First-principles data

1. triclinic LaO₂ (P1̄), for T = 300 K: DFT (r2SCAN) phonon thermal conductivity in the a direction inside one 100 nm grain 3.0 W/m·K, lattice contribution to the thermal conductivity along b within one grain of size 100 nm 2.2 W/m·K, lattice thermal conductivity along the c axis within a single 100 nm grain 2.3 W/m·K
2. tetragonal NbAs (niobium arsenide) (I4₁md): DFT (r2SCAN) (remark: may be too low, without LO-TO splitting) maximum phonon frequency 292 cm-1